First-principles data

At the r2SCAN, from the optical spectrum level, Cu64O (#38) shows a free-carrier plasma energy of 4.43 eV.
At the r2SCAN+rVV10 level, Zn3Te2Se (#9) shows a lattice thermal conductivity κa at 300 K from r2SCAN BTE calculations of 11.12 W/m·K, a phonon thermal conductivity along b at 300 K from r²SCAN Boltzmann transport calculations of 10.03 W/m·K, a lattice contribution to the c-axis thermal conductivity at 300 K from Boltzmann transport theory at the r2SCAN level of 11.31 W/m·K, a r2SCAN BTE mean free path Λ50 at 50% thermal conductivity accumulation at 300 K of 147.2 nm, a mean κ_lat at 300 K with no phonon–isotope scattering (r2SCAN phonon BTE) of 11.08 W/m·K and a relative weight of four-phonon processes in the scattering of heat-conducting phonons at 300 K (r2SCAN Boltzmann transport) of 15.0 %.
According to r²SCAN, the (021) surface of Hf3RbCs2Ge3SbO16 (#8) has a surface energy γ of 0.81 J m⁻².
At the r2SCAN+rVV10, from the Fermi surface level, Dy10Se11S3 (#10) shows a mean plasma energy ħω_p of 2.06 eV.